Computed values

When a near-interface Ge dangling bond (three O neighbours) with an extra F, GeO₂ on Ge(111) (z = 5.9 Å into amorphous GeO₂, with z = 0 at interface 2) is calculated with r²SCAN (remark: one site in one model; its depth differs with its charge; the site was built around H, so may be tight; a lower structure may be missing; not checked against measurements), the binding energy (positive if bound) relative to interstitial F 5.9 Å into the amorphous GeO2 (Fermi level at the VBM of Ge) is 2.13 eV and the binding energy (positive if bound) relative to interstitial F 5.9 Å into the amorphous GeO2 (Fermi level at mid-gap of Ge) is 2.13 eV.